First-principles data

formula & system & method & remark & length of the new Si-Cl bond in the product [Å] & length of the new Si-H bond in the product [Å] \\
\hline
Cl-terminated Si(100)-(2×1) (one Cl per dimer atom) & etch step (*Si)2(*SiCl)SiCl + HCl(g) → (*Si)2SiCl2 + *SiHCl (HCl breaking the Si-Si dimer bond; doped with As; As in place of a subsurface Si, two bonds from the site), A_cell = 1.18 nm² & r²SCAN+rVV10 & a state is metallic, and so sensitive to the k-mesh; for very heavy doping, and the dopant's effect is uncertain by about 0.1 eV & 2.06 & 1.51 \\